First-principles data

Calculations on the C–La complex (CAl–LaAl) in sapphire (alumina) (charge 0, spin 1/2, about C1 symmetry, nucleus: Al with 6 O at 1.76 to 2.05 Å, 2.44 Å from the atom with the most spin) with HSE06 (remark: the isotropic part lacks core polarization) yield a principal ²⁷Al hyperfine coupling of smallest magnitude of 12.1 MHz, a principal ²⁷Al hyperfine coupling of second-largest magnitude of 12.5 MHz and a largest-magnitude principal component of A(²⁷Al) of 15.9 MHz.
With binary-encounter-Bethe (BEB) theory on G0W0 levels//ωB97X-D3(BJ), we obtain for gaseous GeH2(CO) (name: carbonyldihydridogermanium) (remark: this method missed its lab check) a maximum total ionisation cross section by electron impact of 7.65 Å².
Calculations on the Si–vacancy complex (SiGa–VGa) in gallium phosphide (GaP) (charge 0, Cs symmetry, local vibrational mode: the highest of 4, mainly a stretch of P-Si) with HSE06 at r2SCAN's lattice (remark: the ground state's spin is unsure) yield a harmonic vibrational frequency (64-site supercell, single k-point) of 490 cm-1.
With PBEsol, we obtain for the band of the O-H stretch of OH bonded to Hf (one mode per cell) at the reacting site after the step O-Hf(OMe)3* + H2O → O-Hf(OH)(OMe)2* + MeOH (earlier: Hf(OMe)4 monomer binds at O-H and loses OMe as MeOH) on α-cristobalite SiO2(101) slab bearing 4.9 single silanols (≡Si-OH) per square nanometer of surface (cell covering 1.6 square nanometres) (remark: not checked against measurements; the product may have lower forms; rough, from few k-points) an IR band intensity per simulation cell (sum over both field directions parallel to the surface) of 40 km/mol.
With r2SCAN, we obtain for S at a vacancy trap on the O sublattice of iridium oxide (IrO2) (space group P42/mnm, tetragonal) (remark: not checked against measurements) a log₁₀ c_v for 50% S trapping at 100 °C (c_v in vacancies per host atom) of -74.4, a log₁₀ c_v for 50% S trapping at 400 °C (c_v in vacancies per host atom) of -41.3 and a log₁₀ c_v for 50% S trapping at 800 °C (c_v in vacancies per host atom) of -26.0.
With HSE06 on r2SCAN geometries, we obtain for an H atom (of a hydroxyl; nearest O at 0.992 and 1.65 Å; its O has Zn at 2.01 Å (which has 4 O), Ga at 2.03 Å (5 O), Zn at 2.12 Å (4 O)) at interstitial H (charge +1; as a hydroxyl; nearest metals Ga at 2.4 Å, Zn at 2.4 Å, Zn at 2.6 Å, In at 2.6 Å and In at 2.7 Å) in In-Ga-Zn oxide (amorphous, 3:2:1 metal atomic ratio) (remark: such values missed their lab check, which had only other elements; a learned potential made the glass) a nuclear quadrupole coupling constant C_Q of ²H of 0.205 MHz and a quadrupolar asymmetry parameter η_Q of 0.06.
Calculations on the Cd–Cd complex (CdIn–CdIn) in indium phosphide (InP) (charge -1, spin 1/2, about C2v symmetry, nucleus: In with 4 P at 2.55 to 2.56 Å, 10.54 Å from the atom with the most spin, mean of 2 alike) with DD-PBE0 on HSE06 geometries (remark: probably depends on the cell's size) yield a N↑ − N↓ in the atom's Voronoi cell of 0.002 electrons.
With PBEsol (partly with r2SCAN force constants) + T-matrix, we obtain for Co on B's site in BN (space group F-43m) (charge -1, 3 unpaired electrons) (remark: not checked against measurements; the defect's scattering is probably a little low; a charged defect's resonance can depend on the cell's size; leaves out scattering by the defect's spin or reorientation) a minimum resonant phonon-scattering frequency, sharp or broad, from the phase shifts δ(ω) of 6.9 THz.
With r2SCAN, we obtain for an O atom (bonded to 2 In and 2 Zn at 2.04 to 2.24 Å) in In-Ga-Zn oxide (amorphous, 5:1:6 metal atomic ratio) (pristine, quenched model 5) (remark: such values missed their lab check; a learned potential made the glass) a NQCC C_Q for ¹⁷O of -2.35 MHz and a quadrupolar asymmetry parameter η_Q of 0.27.
Calculations on decomposition of adsorbed Mo(C6H6)(CO) to adsorbed Mo(CO) and adsorbed C6H6 on the Mo(110) surface with harmonic transition-state theory on rev-vdW-DF2 (remark: this method missed its lab check on barriers; an adsorbate's ring lies on the surface, and has nearly left its metal; close to its periodic image, so may depend on the cell's size) yield a log10 of the forward rate constant in s⁻¹ at 200 °C of 5.1, a log10 of the forward rate constant in s⁻¹ at 300 °C of 6.5 and a log10 of the forward rate constant in s⁻¹ at 400 °C of 7.5.
With r2SCAN ΔSCF on HSE06 geometries, we obtain for an O atom (bonded to 1 S at 1.61 Å and 2 Ga at 1.96 to 2.05 Å; bonded to the added S; 2.5 Å into the amorphous InGaZnO4 from the interface) at an O vacancy with added S (charge +6; 2.3 Å into the amorphous InGaZnO4 from the interface) in a stack of a-Al2O3/a-InGaZnO4 stack (remark: atoms' shifts narrowly missed their lab check; one small model of the interface; includes a wider rearrangement of the stack; an unsure alignment; atoms move off their sites; the passivant doesn't stay bonded at the defect) an E_B − ⟨E_B⟩ for O 1s (average taken inside the amorphous InGaZnO4 without the defect) of 3.52 eV.
With PBEsol on HSE06 geometries, we obtain for C on O's site next to Hf on Zr's site in monoclinic ZrO2 (space group P21/c) (charge -1, spin 1/2, on the O site with 4 Zr at a mean 2.21 Å, about C1 symmetry, nucleus: O with 1 Hf at 2.15 Å and 3 Zr at 2.19 to 2.26 Å, 2.69 Å from the atom with the most spin) (remark: this charge is never the stable one) an isotropic hyperfine interaction with the oxygen-17 nucleus of -6.97 MHz, an axial component of the ¹⁷O hyperfine tensor, (A∥ − A_iso)/2 of -5.85 MHz, a ¹⁷O quadrupole coupling constant of -0.64 MHz and a N↑ − N↓ in the atom's Voronoi cell of 0.039 electrons.
With ωB97X-D3(BJ), we obtain for the ligand exchange Co(acac)2 + SiCl4 → Co(acac)Cl + SiCl3OC(CH3)(CHC(CH3)(O)) in the gas phase (acac: acetylacetonate) a ΔS_rxn at 298 K and 1 bar of 26.9 J/(mol K) and a ZPE contribution to the enthalpy of reaction of 1.6 kJ/mol.
Calculations on the P21/c monoclinic phase of Hf0.5Zr0.5O2 with La dopants on 9.38% of cation sites and V co-dopants on 9.38% (zero external stress, random alloy modelled by one Hf13Zr13La3V3O64 SQS) with r2SCAN+rVV10 (remark: not checked against measurements) yield a bulk modulus K (VRH) of 154 GPa and a G_H of 68 GPa.
Calculations on the reaction dmap* → CH3CHCH2N(CH3)CH3* + O* on Ni/Si-terminated NiSi(010) (axes b < a < c) (dmap: 1-dimethylamino-2-propoxide) with harmonic transition-state theory on r2SCAN+rVV10//rev-vdW-DF2 (remark: the same calculation in rev-vdW-DF2 missed its lab check on barriers) yield a log10 of the forward rate constant in s⁻¹ at 200 °C of -0.8, a log10 of the forward rate constant in s⁻¹ at 300 °C of 1.7, a log10 of the forward rate constant in s⁻¹ at 400 °C of 3.5 and a log10 of the reverse rate coefficient in s⁻¹ per surface site at 300 °C, for unit coverages of the reacting species of -10.1.
Calculations on As substituting for Si at the (114)[1-10] symmetric tilt grain boundary in C11b MoSi2 (substituting for Si 3.5 Å from the boundary plane, one solute atom per 0.81 nm²) with r2SCAN (remark: not checked against measurements) yield an E_seg vs. substitutional solute in bulk MoSi2 (E_seg < 0: segregation favored) of -0.11 eV.
With PBEsol on HSE06 geometries, we obtain for a Co atom occupying a Hf lattice site (CoHf) in HZO (HfZrO4) (space group Pc, monoclinic) (polar orthorhombic phase, Hf and Zr in alternate (001) planes, charge -1, spin 2, about C1 symmetry, nucleus: Zr with 7 O at 2.00 to 2.29 Å, 3.54 Å from the atom with the most spin) (remark: not checked against measurements; the sign means little, as η is near 1) a ⁹¹Zr nuclear quadrupole coupling constant (NQCC) of -23.0 MHz.
Calculations on the SiH3N(CH3)2* → SiH2N(CH3)2* + H* step on Si-terminated Mo3Si(110) at a N(CH3)2 precoverage of 3.7 nm⁻² (1.35 nm² of surface per periodic cell) with optB88-vdW//rev-vdW-DF2 (remark: the same calculation in rev-vdW-DF2 missed its lab check on clean surfaces' barriers; the layer rearranges into a higher form than its reference, and a lower one may exist; the search may have missed a lower arrangement of the layer; any barrier to entering the layer is left out) yield a transition-state energy relative to the gas-phase reactant of -1.18 eV.
With RPBE//r2SCAN+rVV10, we obtain for the reaction AsH3(g) + CH3* → AsH2* + CH4(g) (exchange with a surface group; the molecule's H atom bonds to the surface group's C atom, and the rest of the molecule stays on the surface) at a surface Ga atom on GaSb (110) surface, otherwise clean (H on an adjacent Sb, 1.58 nm² surface cell) (remark: not checked against measurements) an activation barrier from the adsorbed state of 1.16 eV, a TS energy vs. separated reactants of 1.13 eV and a reverse activation energy from the adsorbed products of 1.87 eV.
With r2SCAN, we obtain for Cd on Al's site in InAl3P4 (space group P-43m) (an ordered alloy) a Q_Bader(Cd), q = -1 of 0.61 e.
Calculations on a three-coordinated Si dangling-bond site (neighbours: two Si, one O) near the interface of La-doped HfO2/SiO2 on a Si(001) substrate (0.5 Å into the Si from interface 1, the upper (001) face of Si against SiO2, total charge +1, reaction: Si-H → bare Si + H in a nearby bond) with HSE06 + transition-state theory with a kT/h prefactor (remark: one path at one site in one model; this method missed its lab check) yield a log10 of the ZPE-corrected reverse rate constant in s⁻¹ at 125 °C of 6.5 and a log10 of the ZPE-corrected reverse rate constant in s⁻¹ at 400 °C of 9.4.
Calculations on a Ga atom (neighbours O at 1.78, 1.91 and 1.92 Å; H at 1.59 Å; nearest metal Ga at 2.97 Å; 1.59 Å from the defect) at an O vacancy holding one H (charge +1; as H on metal; the missing O was bonded to 4 Ga; nearest metals Ga at 1.9 Å, Ga at 2.2 Å, Ga at 2.3 Å, Ga at 2.5 Å and Ga at 3.3 Å) in amorphous InGaO_x (In/Ga = 1/5) with r2SCAN ΔSCF (remark: not checked against measurements; a learned potential made the glass; without the cell's charged background, about 0.2 eV higher per unit of positive charge) yield a Ga 2p binding energy relative to the average for gallium in the defect-free film of -0.11 eV.
With r2SCAN+rVV10//rev-vdW-DF2, we obtain for the reaction Co(tmeda)Cl2(g) + 3 SiH2I2(g) → CoSi2(s) + tmeda(g) + SiCl2(g) + 3 H2(g) + 3 I2(g) (tmeda: tetramethylethylenediamine) (remark: this method missed its lab check, putting depositions too far uphill) an E_elec(products) − E_elec(reactants) of 4.44 eV, a Gibbs free energy change at 200 °C for gaseous reactants and products each at 1 bar of 2.04 eV, a Gibbs free energy change at 300 °C for gaseous reactants and products each at 1 bar of 1.60 eV and a Gibbs free energy change at 400 °C for gaseous reactants and products each at 1 bar of 1.16 eV.
Calculations on the initial complex of AlF3 with SiCl(CH3)3 on the gas-phase ligand-exchange pathway to AlClF2 + SiF(CH3)3 (spin multiplicity 1) with r2SCAN-D4//ωB97X-D3(BJ) (remark: not checked against measurements) yield a relative enthalpy ΔH at 298 K (isolated reactants taken as zero) of -87.6 kJ/mol.
Calculations on the ligand transfer Cl* + Htfac → tfac* + HCl (tfac = trifluoroacetylacetonate), which hands tfac to a top Hf atom (originally bonded to 4 O and 3 Cl) on chlorinated monoclinic HfO2(-111), with 9.2 Cl per nm² (1.31 nm² cell) with HSE06-D3(BJ)//r2SCAN+rVV10 (remark: r2SCAN+rVV10 missed its lab check on barriers; a higher saddle may lie on the way; a lower path may exist; includes the strain of a crowded layer) yield an intrinsic activation energy (relative to the adsorbed reactant) of 1.51 eV, an E_TS relative to the separated reactants of 0.93 eV and a highest overall barrier between any state and a later state, with the desorption step counted of 1.51 eV.
Calculations on rhombohedral InGaZnO4 (R3m) with As substituting for 11.1% of the In (1.4×10²¹ dopants per cm³) (Ga and Zn on separate crystal planes, periodically arranged neutral dopants, cell fixed to the undoped r2SCAN one, site point group m, spin-orbit interaction omitted) with TASK on r2SCAN geometries (remark: not checked against measurements; another form is close in energy, and other methods may prefer it) yield a dopant-induced VB edge shift (host-core reference) of 0.011 eV, an unfolded spectral weight of the valence band maximum of 98 % and a VBM weight on As of 0.0 %.
Calculations on vacancy-compensated Gd-doped Pca2₁ HfO2, Gd on 12.5% of cation sites and vacancies on 3.12% of O sites (-2% biaxial strain relative to the polar phase's (111) plane, lowest-energy orientation for this phase, one Hf28Gd4O62 SQS cell) with r2SCAN+rVV10 (remark: not checked against measurements) yield an energy difference from the polar Pca2_1 film, E − E_film(Pca2_1) of -0.1 meV per formula unit.
With rev-vdW-DF2//r2SCAN+rVV10, we obtain for the etch step (*N)SiF3 + HF(g) → *NH + SiF4(g) (HF breaking the last Si-N back bond, with a neighbouring group of the surface as the proton's relay; once the site has reacted with 2 HF; the site also has a dative bond to *NH2) on (10-10)-oriented β-Si3N4 covered by NH2 and NH species at respective areal densities of 4.5 and 4.5 per nm² (computational cell spanning 1.32 nm² in the surface plane) (remark: not checked against measurements) an initial-state adsorption energy E_ad (negative for binding) of -0.80 eV, a reaction energy ΔE_r (free reactants → free products) of -0.38 eV, a reaction energy ΔE_r (free reactants to adsorbed products, desorption excluded) of -0.73 eV and an E_des of the gaseous product of 0.35 eV.
Calculations on a Hf atom (bonded to 7 O at 1.97 to 2.34 Å; bonded to the added O; 2.8 Å into the monoclinic HfO2(010) from the electrode's outer plane) at interstitial O (3.8 Å into the monoclinic HfO2(010) from the electrode's outer plane) in a stack of monoclinic HfO2(010) between Mo(110) electrodes with 5.6 more O per nm² with LAK ΔSCF on r2SCAN geometries (remark: atoms' shifts narrowly missed their lab check; one small model of the interface; includes a wider rearrangement of the stack; atoms move off their sites; without the defect, a final state screened by an electron from the metal, up to 1 eV under the poorly screened one; a final state screened by an electron from the metal, up to 1 eV under the poorly screened one; the frozen core made Hf's shifts 21% too large in test molecules) yield a Hf 4f BE shift vs. the same atom without the defect of 0.18 eV.
Calculations on an O atom (bonded to 1 In and 3 Zn at 1.94 to 2.24 Å) (the higher in coupling of 2 such) in amorphous InZnO_x (In/Zn = 1/5) (pristine, quenched model 5) with HSE06 on r2SCAN geometries (remark: such values missed their lab check; a learned potential made the glass) yield a NQCC C_Q for ¹⁷O of -1.73 MHz.
With RPBE//rev-vdW-DF2, we obtain for CHOH on the Al-terminated (110) surface of D0₂₃ ZrAl3 (remark: the same calculation in rev-vdW-DF2 missed its lab check) a formation energy relative to CH4(g), H2O(g) and H2(g) of 2.10 eV.
Calculations on a single Zn adatom at a densely packed step edge of Ag(100) with transition-state theory on RPBE with r2SCAN+rVV10's prefactor (remark: the same calculation in r2SCAN+rVV10 missed its lab check on barriers) yield a per-path rate constant for hopping along the foot of the step at 25 °C of 8.5e+08 s⁻¹, a per-path rate constant for hopping along the foot of the step at 100 °C of 4.6e+09 s⁻¹, a per-path rate constant for hopping along the foot of the step at 250 °C of 3.1e+10 s⁻¹ and a per-path rate constant for hopping along the foot of the step at 400 °C of 9.1e+10 s⁻¹.